DFT results

HSE06 predicts that Bi31CmO16Se32 (P4mm) has a calculated bandgap of 1.2 eV.
HSEsol gives Cd1 F9 Sn2 (P-1) a calculated bandgap of 4.0 eV.